monoclinic ZrO2 (P21/c), N on O's site next to N on O's site, charge +2, spin 1, on the O site with 3 Zr at a mean 2.09 Å and the O site with 3 Zr at a mean 2.09 Å, about C1 symmetry, nucleus: Zr with 6 O at 2.07 to 2.26 Å and 1 N at 2.28 Å, 2.28 Å from the atom with the most spin / r2SCAN on HSE06 geometries (remark: the ground state is unsure) / quadrupole interaction constant eQV_zz/h for zirconium-91: 26.1 MHz / atomic spin population (Voronoi partitioning): 0.038 electrons